Calculated properties

We ran PBE0-D3(BJ)//ωB97X-D3(BJ) on the gas-phase ion-pair formation e⁻ + HfCpF2 → HfCpF⁺ + F⁻ + e⁻ (remark: not checked against measurements) and found that its thermochemical threshold energy at 0 K is 9.86 eV.

We ran harmonic transition-state theory on optB88-vdW//rev-vdW-DF2 on the reaction NH3* + O* → NH2* + OH* on the Ni(111) surface (remark: the same calculation in rev-vdW-DF2 missed its lab check on barriers) and found that its log10 of the backward rate constant in s⁻¹ (300 °C, per site at unit coverages) is 7.5.

We ran HSE06 ΔSCF on r2SCAN+rVV10 geometries on an N atom (in C8H26N4Zr; bonded to 2 C and Zr; one of 2 alike) of reacted Zr(NMe2)4 (turned into C8H26N4Zr (with H2 from the slab, on O)) on OH-terminated amorphous SiO2 (4.1 OH nm⁻²) (θ = 0.69 nm⁻²) (remark: its lab check passed, but had no case like this; one small patch, and a learned potential made the glass; the surface is metastable, as it has a lower form; other products may be lower) and found that its core-level N 1s binding energy (from the vacuum level of the adsorbate-free surface, calibrated to one measured line) is 403.37 eV.

When the aqueous cleavage of the Si-N bond of Si(NH2)3-NH2 (a cluster model of silicon nitride) by HO2⁻ (keeping its O-O bond) (3 added explicit waters, c(etchant) = 1 mol/L, along the associative path) is calculated with ωB97M-V/SMD//B3LYP-D4 (remark: this method missed its lab check), the Gibbs energy of the reactant complex relative to the separated reactants (25 °C) is 18.3 kJ/mol, the Gibbs energy of the first transition state relative to the separated reactants (Si-O forms, 25 °C) is 49.6 kJ/mol, the Gibbs energy of the first intermediate relative to the separated reactants (adduct, 25 °C) is 37.5 kJ/mol, the Gibbs energy of the second intermediate relative to the separated reactants (adduct, 25 °C) is 10.7 kJ/mol, the Gibbs energy of the third intermediate relative to the separated reactants (adduct, 25 °C) is 14.4 kJ/mol and the Gibbs energy of the third transition state relative to the separated reactants (Si-N breaks, 25 °C) is 17.0 kJ/mol.